4H-silicon carbide, Si-site vanadium neighboring a vacancy on the C sublattice, 4H polytype, 0 charge state, spin-1/2, both on h sites (C and Si), roughly Cs symmetry by DD-PBE0 on HSE06 geometries → total spin population on the C atoms -0.04 electrons, total spin population on the Si atoms -0.09 electrons, total spin population on the V atoms 1.13 electrons